ωB97X-D3(BJ) gives gaseous Si(CH3)2(N(CH3)2)(OCH2CH3) a molecular dipole moment of 1.28 D.

ωB97X-D3(BJ) gives gaseous Ta(C2H5)(CH3)2Cl2 a molecular dipole moment of 0.45 D.

rev-vdW-DF2 predicts that gaseous C7H21B3ClN5 (SMILES CN(C)B1N(C)B(Cl)N(C)B(N(C)C)N1C) (from the crystal with space group P21/c, Z = 4 per primitive cell) has a molecular dipole moment of 2.61 D, a ⟨B–Cl⟩ of 1.801 angstrom and a ⟨B–N⟩ of 1.446 angstrom.

ωB97X-D3(BJ) gives gaseous Ta(CH3)4I a molecular dipole moment of 2.30 D.